Simulation summary

(101) Ag5Cu4 surface (I4/mmm), 11.3 Å slab | LDA | computed energy gap 0.0 eV
(101) BaFe2O6Sr2 surface (I4/mmm), 3.8 Å slab | HISS (remark: not the ground state) | computed energy gap 4.2 eV
B3Fe2Ru (R32) | rVV10 | computed energy gap 0.0 eV
(10-10) hexagonal Laves phase V2Zr surface, 8.9 Å slab | HSE06 | computed energy gap 0.0 eV; vs experiment: bulk V2Zr (Fd-3m): band gap = 0 eV (a metal, no gap)
PtSSe (P-3m1), sheet, 4 layers | HSE06+D3(BJ) | computed energy gap 0.6 eV
CoFe2Ni (R3m) | HSE06 | computed energy gap 0.0 eV
CrGeTa, (10-10)-oriented slab, ~12 Å thick, indexed on the ordered crystal's axes | PBEsol | computed energy gap 0.0 eV
zinc metasilicate (ZnSiO3) (Pnma), (001)-oriented surface, 9.6 Å slab | HISS | computed energy gap 5.5 eV